DFT results

With r²SCAN, we obtain for LiMgAlF6 (P312) a volumetric mass density of 3.26 g/cm3, a ΔE vs. competing phases of 10 meV atom⁻¹ and a cohesive energy of the solid of 5.06 eV atom⁻¹.
Calculations on Sc2InN (P6_3/mmc) with r²SCAN yield a r2SCAN electron-phonon resistivity at 300 K in the lowest-resistivity direction of 16.12 μΩ cm, a r2SCAN electrical resistivity anisotropy ratio (max/min) of 4.93, an electrical resistivity due to phonon scattering at 77 K, calculated with Ziman's formula and the r2SCAN functional of 2.87 μΩ cm, a temperature coefficient of the phonon-limited resistivity at 300 K in r2SCAN of 0.395 % per K, a τ_Drude (300 K, r2SCAN) of 11.9 fs and a Drude plasma frequency calculated with r2SCAN of 4.33 eV.
With r²SCAN, we obtain for Cu2S (P4_32_12) (temperature: 300) a lattice thermal conductivity along the c axis at 300 K (BTE, r2SCAN) of 0.91 W m⁻¹ K⁻¹. When Cu2S (phase not stated) is measured, the thermal conductivity is 0.00418 W/(cm K) (293.2 K, electrical conductivity 370 S/cm).
With r²SCAN, we obtain for ScAl7As (P4/nmm) (spin-orbit: if heavy) a minimum over directions of the phonon-limited resistivity ρ at 300 K (r2SCAN, with SOC correction if any) of 5.46 μΩ cm, a maximum-to-minimum directional resistivity ratio from r2SCAN with any spin-orbit coupling correction of 4.85, a ρ_ph(77 K) from Ziman's formula (r2SCAN, with any SOC correction) of 0.83 μΩ cm, a temperature coefficient of the phonon-limited resistivity at 300 K (r2SCAN, with any spin-orbit correction) of 0.390 % per K, an electron transport relaxation time τ_tr at 300 K (Drude model, r2SCAN, incl. any SOC correction) of 12.5 fs and an unscreened plasma frequency (r2SCAN, spin-orbit corrected where applicable) of 7.27 eV.